Computed values

Al₈SbAs₇ (#216), P substituting for As (P_As), ordered alloy, 24g site, CN = 4 (Al), mean bond 2.47 Å
functional: DD-RSH-CAM
only stable charge state: 0.00 e

dissociation of [Cr(SO₄)(H₂O)₅]⁺ into [Cr(SO₄)(OH)(H₂O)₄] and H⁺ in aqueous solution, ligand, in any protonation state: sulfate
functional: ωB97M-V/SMD//B3LYP-D4 with 12 explicit outer waters
remark: this method missed its lab check; the method's mean absolute error on like measurements is 1.6 log units; a structure keeps a stray imaginary mode
acid dissociation exponent at 25 °C: 6.2
standard Gibbs free energy of reaction at 25 °C: 35.3 kJ/mol

single silicon vacancy near the boundary between SiO₂ and (001) Si₀.₇₅Ge₀.₂₅ epitaxially strained to Si, 3.5 angstroms inside the Si₀.₇₅Ge₀.₂₅ from interface 1, at a site with 1 Ge and 3 Si bonds
functional: DFT-r2SCAN
remark: one site in one model; one charge is only metastable; the defect moves or rebonds away from this site; a nearby site is lower; a lower state of another sort isn't counted; includes a wider rearrangement of the stack; the same calculation in HSE06 missed its lab check
energy of the +2/0 transition level relative to the valence-band edge of Si₀.₇₅Ge₀.₂₅: -0.28 eV

P diffusion in the Σ9 symmetric tilt grain boundary of fcc Rh with (221) boundary plane and [11̄0] tilt axis
functional: DFT-PBEsol
remark: the same calculation in r2SCAN missed its lab check; may depend on the cell's width
activation energy for migration of the P interstitial or interstitialcy along [114̄]: 3.21 eV